First-principles data

According to LAK on r²SCAN geometries, an O atom (bonded to 2 In and 1 Zn; 3.41 Å from the defect) at an O vacancy holding two H (charge +2; as one H on metal and a hydroxyl; the missing O was bonded to 2 In and 2 Zn; nearest metals Zn at 1.9 Å, Zn at 2.0 Å, In at 2.3 Å, In at 2.7 Å and Ga at 3.5 Å) in amorphous InGaZnO4 of low density (5.24 g/cm³) (remark: such values missed their lab check; a learned potential made the glass) has a ¹⁷O quadrupolar coupling constant C_Q of 5.77 MHz.
At the HSE06 on r²SCAN geometries level, an O atom (of a hydroxyl; neighbours In at 2.29 Å (which has 6 O), In at 2.34 Å (6 O), In at 2.43 Å (6 O); H at 0.974 Å; 0.97 Å from the defect) at interstitial H (charge +1; as a hydroxyl; nearest metals In at 2.6 Å, In at 2.7 Å, In at 2.7 Å, Ga at 2.9 Å and In at 3.0 Å) in non-crystalline In–Ga–Zn oxide with [In]:[Ga]:[Zn] = 10:1:1 (remark: such values missed their lab check; a learned potential made the glass) shows a ¹⁷O quadrupolar coupling constant C_Q of -6.14 MHz and an electric field gradient asymmetry parameter of 0.79.
At the r²SCAN with semicore states level, an O atom (bonded to 1 In, 1 Ga and 1 Zn at 1.86 to 2.16 Å) in non-crystalline In–Ga–Zn oxide with [In]:[Ga]:[Zn] = 3:1:2 (non-defective cell, melt-quench realization 3) (remark: such values missed their lab check; a learned potential made the glass) shows a ¹⁷O quadrupolar coupling constant C_Q of 2.77 MHz.
According to LAK on r²SCAN geometries, an O atom (bonded to 2 Ga and 1 Zn; 2.71 Å from the defect) at interstitial H (charge -1; as H on metal; nearest metals Zn at 1.7 Å, Zn at 1.9 Å, Ga at 2.4 Å, Ga at 3.2 Å and Zn at 3.3 Å) in amorphous Ga-Zn oxide (Ga:Zn = 1:1) (remark: such values missed their lab check; a learned potential made the glass; usually not the lowest form at this charge) has a ¹⁷O quadrupolar coupling constant C_Q of 4.94 MHz.
According to r2SCAN meta-GGA, an O atom (bonded to 2 In and 2 Zn; 2.95 Å from the defect) at an O vacancy (charge 0; the missing O was bonded to 3 In and 1 Zn; nearest metals In at 1.7 Å, In at 2.1 Å, Zn at 2.4 Å, In at 2.7 Å and Zn at 3.1 Å) in non-crystalline In–Ga–Zn oxide with [In]:[Ga]:[Zn] = 4:2:3 (remark: such values missed their lab check; a learned potential made the glass; it may ionize in a larger cell) has a ¹⁷O quadrupolar coupling constant C_Q of -3.43 MHz and an electric field gradient asymmetry parameter of 0.52.
According to r2SCAN meta-GGA, an O atom (bonded to 2 Ga and 1 Zn; 3.33 Å from the defect) at an O vacancy holding one H (charge +1; as H on metal; the missing O was bonded to 2 In and 1 Ga; nearest metals Ga at 1.8 Å, In at 2.1 Å, In at 2.2 Å, Ga at 3.1 Å and Ga at 3.2 Å) in amorphous In-Ga-Zn oxide (In:Ga:Zn = 1:3:2) (remark: such values missed their lab check; a learned potential made the glass) has a ¹⁷O quadrupolar coupling constant C_Q of -4.16 MHz and an electric field gradient asymmetry parameter of 0.47.
According to LAK on r²SCAN geometries, an O atom (bonded to 3 In; 3.05 Å from the defect) at interstitial H (charge +1; as a hydroxyl; nearest metals Ga at 2.5 Å, In at 2.6 Å, In at 2.6 Å, Zn at 2.8 Å and In at 2.9 Å) in amorphous In-Ga-Zn oxide (In:Ga:Zn = 2:1:1) (remark: such values missed their lab check; a learned potential made the glass; the sign means little, as η is near 1) has a ¹⁷O quadrupolar coupling constant C_Q of -3.41 MHz.
At the LAK on r²SCAN geometries level, an O atom (bonded to 2 Ga and 1 Zn at 1.91 to 1.95 Å) in non-crystalline In–Ga–Zn oxide with [In]:[Ga]:[Zn] = 1:1:2 (non-defective cell, melt-quench realization 6) (remark: such values missed their lab check; a learned potential made the glass) shows a ¹⁷O quadrupolar coupling constant C_Q of 4.30 MHz.
At the LAK on r²SCAN geometries level, an O atom (bonded to 4 Zn at 1.95 to 2.09 Å) in amorphous gallium-zinc oxide (1:2 Ga:Zn) (non-defective cell, melt-quench realization 2) (remark: such values missed their lab check; a learned potential made the glass) shows a ¹⁷O quadrupolar coupling constant C_Q of -1.84 MHz.
According to LAK on r²SCAN geometries, an O atom (bonded to 1 Ga and 3 Zn; to 1 In, 1 Ga and 2 Zn without the defect; 3.53 Å from the defect) at interstitial H (charge +1; as a hydroxyl; nearest metals Zn at 2.3 Å, Zn at 2.4 Å, Zn at 2.4 Å, Zn at 2.6 Å and Zn at 2.7 Å) in non-crystalline In–Ga–Zn oxide with [In]:[Ga]:[Zn] = 1:1:4 (remark: such values missed their lab check; a learned potential made the glass; includes a lasting rearrangement of the glass) has a ¹⁷O quadrupolar coupling constant C_Q of 2.94 MHz.
At the r2SCAN meta-GGA level, an O atom (bonded to 3 In; 3.79 Å from the defect) at an O vacancy holding two H (charge +2; as one H on metal and a hydroxyl; the missing O was bonded to 2 In and 1 Zn; nearest metals Zn at 1.9 Å, In at 2.0 Å, In at 2.3 Å, In at 3.2 Å and In at 3.4 Å) in amorphous indium-zinc oxide (1:1 In:Zn) (remark: such values missed their lab check; a learned potential made the glass) shows a ¹⁷O quadrupolar coupling constant C_Q of 5.38 MHz and an electric field gradient asymmetry parameter of 0.41.
According to LAK on r²SCAN geometries, an O atom (bonded to 1 In and 2 Ga; 3.76 Å from the defect) at an O vacancy (charge 0; the missing O was bonded to 1 In and 2 Ga; nearest metals Ga at 1.6 Å, Ga at 1.8 Å, In at 2.2 Å, Ga at 3.2 Å and Ga at 3.5 Å) in amorphous indium-gallium oxide (1:2 In:Ga) (remark: such values missed their lab check; a learned potential made the glass) has a ¹⁷O quadrupolar coupling constant C_Q of -4.69 MHz.